Relaxed structures from a DFT study of these cases:
- an O vacancy with added 2 H near the interface of Al2O3 on GaN(0001)
- an O vacancy near the interface of Al2O3 on GaN(0001)

They can include metastable forms and reference structures, such as a clean host or a free molecule. Learned potentials proposed many of the starting structures, and made any amorphous part.

A periodic cell (Al52Ga75H6N75O78, charge +2), relaxed in r2SCAN:
286
Lattice="11.4785 0 0 -0.4415 11.47 0 -0.3313 -0.3754 23.6772" pbc="T T T"
N 7.852 5.493 0.046
N 0.807 10.086 0.028
N 8.741 2.454 0.111
N 5.616 3.233 0.101
N 2.539 4.003 0.104
N 10.947 4.797 0.133
N 6.546 0.173 0.244
N 0.347 1.69 0.189
N 4.748 6.261 0.157
N 6.97 8.55 0.154
N 3.916 9.369 0.189
N 1.691 7.063 0.254
N 10.048 7.836 0.299
N 9.165 10.882 0.301
Ga 5.161 1.455 0.736
Ga 2.168 2.19 0.716
Ga 7.397 3.743 0.737
Ga 2.553 10.629 0.746
Ga 10.483 3.01 0.763
Ga 4.306 4.488 0.797
Ga 1.223 5.247 0.803
Ga 9.574 6.011 0.809
Ga 6.552 6.752 0.779
Ga 3.487 7.578 0.818
Ga 0.349 8.359 0.833
Ga 5.68 9.826 0.833
Ga 10.979 11.34 0.795
Ga 8.31 0.73 0.859
Ga 8.688 9.081 0.898
N 5.192 1.449 2.7
N 2.125 2.213 2.681
N 10.511 2.982 2.717
N 7.409 3.742 2.709
N 4.315 4.507 2.74
N 1.237 5.276 2.744
N 6.532 6.799 2.737
N 2.551 10.637 2.711
N 10.965 11.388 2.736
N 8.293 0.704 2.783
N 9.615 6.03 2.756
N 3.448 7.578 2.755
N 0.363 8.346 2.766
N 8.727 9.103 2.816
N 5.655 9.869 2.767
Ga 6.519 0.193 3.382
Ga 3.435 0.947 3.361
Ga 0.365 1.711 3.353
Ga 8.742 2.492 3.376
Ga 5.646 3.228 3.351
Ga 2.553 3.99 3.367
Ga 10.949 4.763 3.375
Ga 7.847 5.519 3.369
Ga 4.767 6.292 3.371
Ga 1.683 7.059 3.384
Ga 10.068 7.819 3.382
Ga 6.96 8.582 3.405
Ga 3.877 9.372 3.373
Ga 0.806 10.129 3.397
Ga 9.19 10.9 3.391
N 6.523 0.202 5.332
N 3.432 0.962 5.321
N 0.364 1.718 5.313
N 8.747 2.486 5.328
N 5.645 3.244 5.311
N 2.553 4.007 5.325
N 10.954 4.771 5.329
N 7.853 5.54 5.319
N 4.763 6.312 5.324
N 1.677 7.068 5.333
N 10.072 7.834 5.332
N 6.968 8.612 5.348
N 3.874 9.381 5.331
N 0.797 10.136 5.342
N 9.194 10.91 5.34
Ga 7.413 3.755 5.938
Ga 4.321 4.524 5.937
Ga 9.623 6.048 5.939
Ga 6.534 6.822 5.941
Ga 3.439 7.593 5.95
Ga 8.75 9.121 5.946
Ga -0.079 -0.055 5.976
Ga 8.294 0.701 5.959
Ga 5.193 1.468 5.959
Ga 2.114 2.232 5.977
Ga 10.519 2.983 5.952
Ga 1.238 5.287 5.964
Ga 0.359 8.35 5.958
Ga 5.64 9.892 5.964
Ga 2.555 10.656 5.974
N -0.067 -0.051 7.938
N 8.288 0.696 7.92
N 5.18 1.48 7.92
N 10.526 2.978 7.908
N 7.416 3.758 7.89
N 4.324 4.547 7.897
N 1.237 5.3 7.934
N 9.622 6.054 7.891
N 6.545 6.848 7.888
N 3.434 7.609 7.91
N 0.366 8.359 7.912
N 8.765 9.136 7.896
N 5.639 9.911 7.923
N 2.549 10.674 7.934
N 2.112 2.254 7.951
Ga 8.752 2.48 8.507
Ga 5.644 3.264 8.502
Ga 10.934 4.771 8.513
Ga 7.848 5.55 8.488
Ga 4.78 6.341 8.484
Ga 1.674 7.091 8.545
Ga 10.075 7.843 8.505
Ga 6.994 8.645 8.497
Ga 3.87 9.398 8.535
Ga 6.513 0.229 8.566
Ga 3.423 0.979 8.587
Ga 0.358 1.718 8.597
Ga 2.574 4.038 8.558
Ga 0.799 10.13 8.577
Ga 9.201 10.917 8.552
N 8.758 2.48 10.447
N 7.82 5.545 10.45
N 4.801 6.38 10.432
N 10.082 7.828 10.447
N 7.018 8.684 10.44
N 5.645 3.286 10.45
N 10.913 4.767 10.467
N 1.686 7.093 10.543
N 3.859 9.407 10.498
N 0.813 10.099 10.547
N 9.227 10.935 10.508
N 6.471 0.27 10.551
N 3.383 1 10.577
N 0.36 1.715 10.602
N 2.602 4.076 10.552
Ga 7.431 3.745 11
Ga 9.571 6.053 11.019
Ga 6.563 6.886 11.036
Ga 3.472 7.608 11.024
Ga 5.131 1.566 11.149
Ga 10.48 2.988 11.115
Ga 4.403 4.614 11.071
Ga 1.206 5.304 11.068
Ga 8.796 9.155 11.064
Ga 5.658 9.913 11.051
Ga -0.053 -0.098 11.222
Ga 8.295 0.71 11.153
Ga 2.095 2.318 11.196
Ga 0.332 8.328 11.167
Ga 2.545 10.663 11.188
H 8.332 0.695 12.687
O 6.741 7.254 12.836
O 7.421 3.395 12.852
O 4.925 4.838 12.882
O 0.788 5.281 12.874
O 9.391 6.246 12.9
O 9.106 9.056 12.916
O 5.421 9.772 12.878
O 4.717 2.145 12.985
O 10.42 3 13.05
O 3.789 7.408 12.962
O -0.172 10.941 13.042
O 1.882 2.686 13.093
O 0.129 8.082 13.096
O 2.654 10.82 13.089
H 3.071 7.833 13.461
Al -0.407 6.465 13.621
Al 8.32 7.641 13.624
Al 5.795 3.427 13.664
Al 0.471 3.733 13.831
Al 8.806 2.817 13.853
Al 5.473 8.188 13.857
Al 10.671 9.482 13.907
Al 4.247 10.621 13.907
Al 3.299 2.388 14.124
Al 4.055 5.707 14.204
Al 1.653 -0.129 14.304
O 8.656 1.245 14.718
O 10.886 5.128 14.79
H 2.582 5.985 14.767
O 5.51 0.339 14.896
O 7.072 8.508 14.858
O 4.084 3.857 14.972
O 5.199 6.753 15.03
O 9.647 7.347 15.043
O 4.269 9.207 14.963
O 0.404 0.901 15.142
O 3.04 0.916 15.107
O 6.532 2.862 15.193
O 0.81 9.822 15.202
O 9.534 10.196 15.2
O 8.857 3.81 15.272
Al 9.186 5.534 15.313
Al 10.156 0.477 15.377
Al 7.009 1.044 15.504
O 0.984 3.415 15.546
O 7.461 5.752 15.765
Al 8.061 9.542 15.947
Al 6.568 7.233 16.172
Al 4.484 0.785 16.408
Al 7.35 4 16.38
Al -0.006 4.718 16.45
O 7.275 10.986 16.495
Al 0.561 1.965 16.647
Al 4.046 9.038 16.674
Al 4.292 3.941 16.77
O 0.595 6.29 16.792
O 10.311 1.301 16.899
O 2.492 8.169 16.87
Al 1.006 9.263 16.85
O 8.092 8.147 17.048
O 6.148 1.327 17.114
O 9.703 5.671 17.054
Al 9.768 7.47 17.086
O 3.802 2.302 17.157
O 5.352 7.983 17.347
O 5.887 4.441 17.386
Al 2.15 6.512 17.357
O 10.84 8.864 17.388
O 3.933 10.698 17.364
O 3.191 5.129 17.532
O -0.209 3.434 17.669
O 8.424 3.678 17.849
Al 7.169 0.287 18.012
O 1.53 1.334 18.06
Al 9.591 2.388 18.067
O 1.58 9.897 18.477
Al 9.037 5.214 18.717
O 8.476 1.109 18.753
Al 3.121 2.244 18.789
O 9.771 7.242 18.988
Al 5.105 7.678 19.09
Al 10.277 9.242 19.101
Al 1.508 -0.031 19.24
Al 5.877 4.624 19.206
O 1.739 6.668 19.204
O 5.889 10.755 19.194
O 8.675 10.066 19.324
Al 4.073 10.656 19.313
O -0.638 10.968 19.319
O 4.46 3.516 19.409
O 1.996 3.557 19.379
Al 3.196 4.945 19.448
O 3.76 8.815 19.357
Al 0.209 3.424 19.509
O 4.707 6.032 19.473
O 3.396 0.625 19.581
O 10.525 2.101 19.607
O 10.642 4.926 19.59
Al 1.966 8.474 19.636
Al 9.826 0.417 19.697
O 7.514 5.177 19.723
Al -0.197 6.648 19.826
O 6.532 8.092 19.946
Al 7.106 9.697 19.886
O 0.158 8.481 20.073
O 1.604 -0.278 21.14
O 6.695 2.109 21.338
O 3.019 5.111 21.3
O 3.984 10.613 21.291
O 9.266 0.586 21.421
O 0.517 3.588 21.392
O 5.761 4.691 21.536
O 2.07 8.629 21.45
O 3.509 2.308 21.615
O 8.945 3.845 21.599
O 10.834 6.346 21.585
O 7.235 9.754 21.65
Al 3.205 0.467 21.674
Al 7.586 5.105 21.672
O 8.032 6.895 21.729
O 4.838 7.639 21.734
O 10.032 9.252 21.726
Al 0.491 9.582 21.765
Al 8.333 2.116 21.896
Al 5.268 2.905 21.874
Al 2.234 3.609 21.902
Al 10.592 4.534 21.927
Al 6.646 8.057 21.896
Al 4.464 5.893 21.969
Al 3.683 9.007 22.02
Al 9.637 7.521 22.155
Al 8.763 10.453 22.17
H 0.002 1.302 22.845
H 6.241 -0.228 22.9
H 1.349 6.713 22.912
N 3.109 0.512 23.656

A periodic cell (Al52Ga75H6N75O78, charge +2), relaxed in r2SCAN:
286
Lattice="11.4785 0 0 -0.4415 11.47 0 -0.3313 -0.3754 23.6772" pbc="T T T"
N 7.846 5.498 0.031
N 0.795 10.084 0.026
N 8.733 2.454 0.105
N 2.525 4.013 0.093
N 10.942 4.793 0.106
N 6.946 8.553 0.147
N 6.531 0.171 0.232
N 0.332 1.69 0.191
N 4.738 6.268 0.164
N 3.89 9.357 0.194
N 1.673 7.064 0.259
N 10.03 7.838 0.311
N 9.15 10.887 0.297
Ga 5.153 1.486 0.673
Ga 2.152 2.198 0.705
Ga 7.35 3.738 0.673
Ga 10.467 3.016 0.761
Ga 4.31 4.47 0.762
Ga 1.207 5.245 0.803
Ga 9.564 6.001 0.803
Ga 6.546 6.748 0.777
Ga 3.467 7.566 0.833
Ga 0.332 8.359 0.842
Ga 5.658 9.83 0.83
Ga 2.535 10.629 0.751
Ga 10.965 11.339 0.8
Ga 8.293 0.735 0.855
Ga 8.668 9.085 0.898
N 5.175 1.45 2.664
N 2.106 2.209 2.676
N 10.494 2.98 2.717
N 7.387 3.735 2.677
N 4.301 4.498 2.721
N 1.217 5.27 2.747
N 6.52 6.793 2.736
N 2.532 10.629 2.713
N 10.949 11.381 2.743
N 8.279 0.699 2.782
N 9.602 6.019 2.755
N 3.428 7.566 2.766
N 0.345 8.337 2.776
N 8.71 9.096 2.818
N 5.637 9.86 2.765
Ga 3.424 0.944 3.345
Ga 5.632 3.222 3.336
Ga 6.498 0.192 3.366
Ga 0.345 1.708 3.356
Ga 8.721 2.493 3.368
Ga 2.54 3.986 3.362
Ga 10.932 4.756 3.387
Ga 7.832 5.505 3.364
Ga 4.755 6.279 3.368
Ga 1.662 7.048 3.399
Ga 10.048 7.807 3.392
Ga 6.944 8.574 3.411
Ga 3.859 9.363 3.376
Ga 0.788 10.118 3.406
Ga 9.171 10.891 3.396
N 6.506 0.19 5.32
N 3.414 0.945 5.312
N 0.339 1.707 5.322
N 8.734 2.48 5.331
N 5.631 3.233 5.304
N 2.533 3.997 5.329
N 10.936 4.76 5.346
N 7.84 5.527 5.323
N 4.749 6.298 5.327
N 10.052 7.813 5.349
N 3.856 9.364 5.332
N 9.174 10.889 5.348
N 1.655 7.05 5.352
N 6.954 8.596 5.357
N 0.776 10.113 5.353
Ga 5.178 1.455 5.946
Ga 7.397 3.745 5.946
Ga 4.305 4.51 5.936
Ga 11.381 -0.072 5.978
Ga 8.277 0.69 5.952
Ga 2.096 2.216 5.97
Ga 10.501 2.979 5.978
Ga 1.215 5.271 5.991
Ga 9.605 6.029 5.97
Ga 6.52 6.804 5.955
Ga 3.421 7.576 5.956
Ga 0.334 8.328 5.986
Ga 8.735 9.1 5.969
Ga 5.623 9.879 5.958
Ga 2.535 10.637 5.974
N -0.086 -0.078 7.94
N 8.278 0.681 7.914
N 5.166 1.458 7.906
N 2.091 2.226 7.946
N 7.402 3.748 7.904
N 4.304 4.526 7.898
N 9.605 6.024 7.934
N 6.529 6.827 7.911
N 3.414 7.587 7.916
N 0.335 8.322 7.95
N 8.752 9.103 7.929
N 5.618 9.893 7.915
N 2.523 10.64 7.937
N 10.513 2.979 7.954
N 1.21 5.279 7.976
Ga 6.503 0.207 8.549
Ga 8.73 2.463 8.522
Ga 5.628 3.242 8.492
Ga 7.833 5.535 8.541
Ga 4.756 6.322 8.497
Ga 6.965 8.633 8.511
Ga 3.855 9.371 8.543
Ga 3.408 0.948 8.562
Ga 0.339 1.686 8.601
Ga 2.555 4.007 8.556
Ga 10.914 4.77 8.607
Ga 1.667 7.071 8.584
Ga 10.051 7.799 8.574
Ga 0.77 10.098 8.591
Ga 9.183 10.897 8.555
N 5.628 3.25 10.444
N 4.768 6.351 10.444
N 6.472 0.254 10.524
N 3.379 0.954 10.544
N 8.736 2.462 10.463
N 2.591 4.018 10.549
N 7.796 5.534 10.51
N 10.045 7.768 10.54
N 6.971 8.692 10.459
N 3.846 9.386 10.503
N 9.206 10.914 10.508
N 0.34 1.657 10.606
N 10.904 4.775 10.626
N 1.69 7.066 10.586
N 0.773 10.044 10.568
Ga 7.4 3.721 11.034
Ga 4.391 4.574 11.038
Ga 6.52 6.888 11.049
Ga 5.13 1.52 11.103
Ga 10.467 2.94 11.114
Ga 1.247 5.279 11.12
Ga 3.47 7.607 11.124
Ga 8.763 9.141 11.06
Ga 5.613 9.936 11.089
Ga 8.279 0.686 11.169
Ga 2.086 2.248 11.162
Ga 0.314 8.264 11.221
Ga 2.513 10.623 11.158
Ga -0.087 -0.16 11.262
Ga 9.507 6.033 11.263
H 8.303 0.618 12.704
O 6.582 7.429 12.829
O 7.363 3.288 12.861
O 4.959 4.76 12.883
O 9.056 9.044 12.907
O 5.259 10.015 12.942
O 4.752 1.93 13
O 10.436 2.928 13.039
O 1.284 5.199 13.008
O 3.86 7.513 12.974
O 2.537 10.85 13.041
O 1.877 2.511 13.072
O 8.904 6.151 13.093
O -0.268 10.811 13.091
O 0.16 7.942 13.165
Al 8.169 7.727 13.64
Al 5.745 3.313 13.739
Al 0.511 3.642 13.751
Al 5.378 8.404 13.784
Al 8.799 2.837 13.857
Al 4.271 6.036 13.872
Al 4.109 11.038 13.934
Al 0.477 6.442 14.043
Al 10.561 9.3 13.986
Al 3.296 2.256 14.097
Al 1.139 11.221 14.258
O 10.876 5.116 14.505
O 8.713 1.286 14.743
H 3.185 8.985 14.724
H 2.943 5.843 14.794
O 4.155 3.578 14.941
Al 9.201 5.674 14.878
O 6.969 8.69 14.866
O 9.588 7.582 15.049
O 3.995 9.43 15.033
O 5.644 0.346 15.056
O 3.22 0.731 15.058
O 5.149 6.955 15.066
O 0.514 0.856 15.2
O 8.869 3.952 15.179
O 0.833 9.699 15.183
O 9.536 10.251 15.243
O 6.625 2.9 15.25
Al 10.229 0.524 15.374
O 0.965 3.424 15.464
Al 7.109 1.122 15.62
O 7.526 5.911 15.764
O 0.931 6.344 15.841
Al 8.038 9.654 15.959
Al 6.569 7.361 16.169
Al 7.431 4.149 16.341
Al -0.061 4.786 16.272
Al 2.593 6.421 16.318
Al 4.593 0.845 16.523
O 7.347 11.094 16.606
Al 0.624 2.032 16.671
Al 4.335 3.901 16.69
O 10.356 1.452 16.848
O 2.557 8.129 16.772
Al 1.003 9.172 16.83
O 9.974 5.765 16.89
Al 4.027 9.136 16.895
Al 9.653 7.515 16.964
O 8.024 8.258 17.062
O 6.209 1.419 17.227
O 3.831 2.321 17.26
O 3.192 5.161 17.341
O 5.893 4.462 17.366
O 5.357 8.053 17.365
O 10.852 8.771 17.369
O 3.994 10.783 17.477
O -0.072 3.575 17.621
O 8.534 3.82 17.775
Al 7.217 0.374 18.126
O 1.554 1.394 18.092
Al 9.646 2.492 18.061
O 1.575 9.858 18.404
Al 9.092 5.33 18.686
O 8.548 1.221 18.783
O 9.69 7.172 18.93
Al 3.29 2.31 18.958
Al 10.28 9.29 19.035
Al 5.086 7.651 19.099
Al 1.543 -0.02 19.182
Al 5.879 4.612 19.206
O -0.618 11 19.21
O 2.13 3.679 19.32
O 1.602 6.631 19.281
O 3.735 8.816 19.265
O 8.694 10.097 19.301
O 5.934 10.79 19.263
Al 0.309 3.49 19.448
Al 2.897 5.315 19.355
O 4.613 5.991 19.357
Al 4.124 10.678 19.409
O 3.398 0.598 19.605
O 10.63 2.16 19.551
O 10.652 4.937 19.585
Al 1.915 8.438 19.595
Al 9.901 0.494 19.689
O 4.793 3.247 19.661
O 7.526 5.203 19.679
Al -0.243 6.664 19.834
O 6.514 8.083 19.935
Al 7.142 9.671 19.87
O 0.096 8.499 20.029
O 1.57 -0.302 21.102
O 6.721 2.069 21.333
O 0.552 3.643 21.333
O 3.011 5.168 21.275
O 3.959 10.585 21.308
O 9.328 0.609 21.409
O 2.041 8.62 21.407
O 5.783 4.775 21.497
O 3.387 2.288 21.55
Al 5.231 2.925 21.558
O 8.943 3.851 21.579
Al 7.591 5.127 21.641
O 10.799 6.366 21.583
O 7.261 9.745 21.632
Al 3.144 0.456 21.679
O 8.023 6.916 21.72
O 4.808 7.64 21.689
O 10.034 9.264 21.739
Al 0.466 9.579 21.758
Al 8.339 2.123 21.894
Al 2.238 3.657 21.893
Al 10.592 4.538 21.886
Al 6.631 8.063 21.897
Al 4.457 5.892 21.988
Al 3.639 8.983 22.035
Al 9.617 7.538 22.171
Al 8.772 10.474 22.163
H -0.02 1.296 22.846
H 6.243 -0.229 22.888
H 1.333 6.712 22.916
N 3.084 0.507 23.643
N 5.252 2.868 23.643

A periodic cell (Al52Ga75H6N75O78, charge +2), relaxed in r2SCAN:
286
Lattice="11.4785 0 0 -0.4415 11.47 0 -0.3313 -0.3754 23.6772" pbc="T T T"
N 7.851 5.493 0.048
N 0.807 10.08 0.023
N 8.738 2.453 0.108
N 5.612 3.233 0.091
N 2.536 4.004 0.102
N 10.943 4.796 0.134
N 6.545 0.17 0.241
N 0.346 1.688 0.187
N 4.745 6.265 0.167
N 6.965 8.547 0.153
N 3.912 9.365 0.198
N 1.688 7.061 0.253
N 10.044 7.834 0.297
N 9.166 10.879 0.3
Ga 5.161 1.457 0.73
Ga 2.166 2.19 0.714
Ga 7.392 3.742 0.733
Ga 10.48 3.008 0.762
Ga 4.304 4.485 0.796
Ga 1.219 5.244 0.804
Ga 9.57 6.01 0.813
Ga 6.552 6.75 0.784
Ga 3.481 7.574 0.827
Ga 0.345 8.356 0.833
Ga 5.68 9.826 0.837
Ga 2.549 10.628 0.75
Ga 10.98 11.337 0.794
Ga 8.309 0.729 0.856
Ga 8.685 9.079 0.897
N 5.19 1.446 2.695
N 2.124 2.211 2.677
N 10.509 2.98 2.714
N 7.407 3.739 2.705
N 4.313 4.505 2.738
N 1.234 5.274 2.742
N 6.532 6.797 2.738
N 2.548 10.635 2.71
N 10.964 11.385 2.734
N 8.292 0.701 2.779
N 9.614 6.028 2.757
N 3.445 7.575 2.758
N 0.361 8.344 2.764
N 8.726 9.101 2.814
N 5.654 9.866 2.767
Ga 5.645 3.226 3.347
Ga 6.518 0.192 3.381
Ga 3.434 0.945 3.359
Ga 0.363 1.709 3.351
Ga 8.74 2.489 3.373
Ga 2.551 3.988 3.365
Ga 10.948 4.76 3.375
Ga 7.845 5.516 3.37
Ga 4.766 6.289 3.372
Ga 1.679 7.056 3.386
Ga 10.066 7.817 3.384
Ga 6.959 8.58 3.407
Ga 3.875 9.37 3.374
Ga 0.804 10.125 3.398
Ga 9.188 10.898 3.39
N 6.523 0.2 5.329
N 3.431 0.959 5.317
N 0.362 1.715 5.309
N 8.747 2.483 5.324
N 5.644 3.241 5.305
N 2.551 4.004 5.321
N 10.955 4.767 5.328
N 7.852 5.536 5.317
N 4.764 6.31 5.322
N 1.676 7.064 5.331
N 10.072 7.832 5.333
N 6.968 8.61 5.347
N 3.873 9.379 5.327
N 0.796 10.132 5.341
N 9.192 10.907 5.338
Ga 7.412 3.75 5.934
Ga 4.321 4.52 5.932
Ga 9.624 6.044 5.936
Ga 6.535 6.819 5.941
Ga 3.438 7.59 5.948
Ga 8.749 9.119 5.948
Ga -0.08 -0.058 5.973
Ga 8.293 0.699 5.959
Ga 5.193 1.466 5.956
Ga 2.112 2.229 5.972
Ga 10.517 2.98 5.952
Ga 1.239 5.285 5.967
Ga 0.36 8.344 5.961
Ga 5.638 9.89 5.961
Ga 2.555 10.652 5.974
N -0.069 -0.054 7.934
N 8.287 0.695 7.919
N 5.181 1.477 7.914
N 2.107 2.249 7.942
N 10.522 2.975 7.908
N 7.416 3.752 7.883
N 4.323 4.541 7.886
N 1.242 5.299 7.936
N 9.626 6.049 7.886
N 6.548 6.846 7.888
N 3.436 7.606 7.901
N 0.371 8.35 7.913
N 8.764 9.133 7.898
N 5.636 9.908 7.917
N 2.549 10.666 7.931
Ga 8.748 2.479 8.514
Ga 5.644 3.263 8.498
Ga 10.938 4.767 8.512
Ga 7.853 5.541 8.479
Ga 4.776 6.336 8.479
Ga 10.078 7.838 8.501
Ga 6.989 8.647 8.496
Ga 3.871 9.388 8.54
Ga 9.199 10.916 8.55
Ga 6.512 0.224 8.561
Ga 3.422 0.975 8.574
Ga 0.356 1.715 8.595
Ga 2.576 4.031 8.553
Ga 1.688 7.089 8.56
Ga 0.795 10.125 8.569
N 5.644 3.283 10.444
N 7.835 5.532 10.437
N 4.806 6.37 10.41
N 10.085 7.825 10.442
N 7.006 8.694 10.446
N 6.471 0.265 10.546
N 8.751 2.48 10.457
N 2.606 4.061 10.546
N 10.921 4.762 10.466
N 3.862 9.404 10.497
N 0.802 10.094 10.538
N 9.224 10.937 10.505
N 3.383 0.997 10.555
N 0.354 1.711 10.6
N 1.709 7.09 10.556
Ga 7.421 3.743 11.02
Ga 9.578 6.048 11.01
Ga 6.572 6.87 10.986
Ga 5.134 1.562 11.131
Ga 10.476 2.986 11.121
Ga 4.405 4.614 11.066
Ga 1.22 5.297 11.054
Ga 3.498 7.61 11.114
Ga 8.797 9.153 11.051
Ga 5.641 9.924 11.064
Ga -0.056 -0.102 11.219
Ga 8.291 0.708 11.157
Ga 2.094 2.305 11.185
Ga 0.345 8.318 11.163
Ga 2.539 10.657 11.151
H 8.302 0.679 12.691
O 6.842 7.225 12.785
O 7.378 3.418 12.869
O 4.867 4.822 12.897
O 0.82 5.241 12.868
O 9.435 6.243 12.895
O 3.96 7.476 12.919
O 9.126 9.067 12.9
O 5.383 9.816 12.936
O 4.743 2.061 12.973
O 2.618 10.849 13.043
O -0.18 10.942 13.045
O 1.878 2.625 13.094
O 10.404 3.003 13.057
O 0.131 8.071 13.091
Al -0.356 6.436 13.586
Al 8.379 7.642 13.612
Al 5.723 3.417 13.724
Al 5.557 8.144 13.669
Al 0.477 3.702 13.824
Al 8.77 2.835 13.865
Al 10.675 9.472 13.897
Al 4.188 10.74 13.886
Al 4.03 6.002 13.984
Al 3.311 2.312 14.098
Al 1.645 -0.149 14.293
O 8.682 1.245 14.713
H 3.218 8.749 14.686
O 10.897 5.157 14.793
H 2.647 5.873 14.768
O 7.061 8.559 14.806
O 5.553 0.278 14.959
O 4.161 3.642 14.964
O 5.184 6.894 14.985
O 3.093 0.829 15.089
O 9.609 7.372 15.054
O 3.899 9.342 15.051
O 0.436 0.879 15.171
O 6.607 2.83 15.184
O 0.812 9.786 15.185
O 9.545 10.202 15.191
O 8.878 3.837 15.278
Al 9.182 5.561 15.304
Al 10.176 0.481 15.372
Al 7.045 1.043 15.522
O 0.966 3.401 15.544
O 7.431 5.768 15.736
Al 8.059 9.562 15.915
Al 6.555 7.28 16.122
Al 4.511 0.799 16.439
Al 7.357 4.007 16.368
Al -0.014 4.709 16.441
O 7.302 11.002 16.514
Al 0.563 1.962 16.665
Al 4.276 3.909 16.718
O 0.587 6.269 16.819
Al 0.964 9.243 16.846
O 10.316 1.306 16.898
O 2.459 8.142 16.881
Al 3.98 9.071 16.863
O 8.047 8.174 17.028
O 6.167 1.342 17.132
O 9.669 5.696 17.056
Al 9.713 7.488 17.094
O 3.792 2.282 17.194
O 5.343 8.009 17.332
O 5.871 4.412 17.357
Al 2.143 6.475 17.375
O 10.804 8.87 17.387
O 3.953 10.745 17.431
O 3.189 5.093 17.524
O -0.208 3.438 17.675
O 8.423 3.677 17.845
Al 7.183 0.298 18.029
O 1.526 1.336 18.083
Al 9.597 2.392 18.069
O 1.567 9.892 18.454
Al 9.025 5.209 18.713
O 8.487 1.122 18.767
Al 3.124 2.242 18.819
O 9.751 7.263 18.998
Al 5.123 7.669 19.082
Al 10.268 9.24 19.113
Al 1.507 -0.038 19.244
Al 5.879 4.611 19.168
O 1.753 6.66 19.21
O 5.907 10.774 19.221
O 3.767 8.826 19.277
O 8.675 10.076 19.327
O -0.637 10.963 19.329
O 4.477 3.505 19.449
O 2.002 3.558 19.399
O 4.715 6.025 19.438
Al 4.101 10.685 19.362
Al 0.211 3.433 19.513
Al 3.211 4.936 19.452
O 3.391 0.624 19.613
O 10.535 2.105 19.611
O 10.633 4.934 19.58
Al 1.967 8.469 19.621
Al 9.834 0.424 19.704
O 7.502 5.173 19.714
Al -0.21 6.649 19.821
O 6.537 8.096 19.943
Al 7.114 9.7 19.894
O 0.165 8.475 20.065
O 1.603 -0.29 21.142
O 6.69 2.114 21.333
O 3.027 5.115 21.302
O 3.988 10.6 21.296
O 9.266 0.587 21.424
O 0.511 3.602 21.393
O 2.085 8.628 21.43
O 3.496 2.307 21.621
O 8.94 3.849 21.596
O 5.76 4.705 21.555
O 10.829 6.347 21.581
Al 3.197 0.467 21.679
Al 7.577 5.104 21.672
O 8.027 6.892 21.726
O 4.832 7.639 21.719
O 10.033 9.248 21.717
O 7.24 9.749 21.656
Al 0.495 9.573 21.762
Al 8.327 2.118 21.894
Al 5.259 2.917 21.855
Al 2.229 3.615 21.9
Al 10.584 4.538 21.933
Al 6.644 8.055 21.899
Al 4.463 5.894 21.987
Al 3.682 9.001 22.039
Al 9.631 7.519 22.153
Al 8.767 10.453 22.17
H -0.002 1.299 22.842
H 6.242 -0.231 22.897
H 1.349 6.709 22.91
N 3.108 0.508 23.654
